DFT results

tetradymite-type Sb2SeTe2 (-3% (11-20) biaxial strain, out-of-plane dimension fixed) was studied in vdW-DF-cx, where its strain energy E_s equals 18.26 meV per atom and its average in-plane stress (tensile positive) equals -3.487 GPa.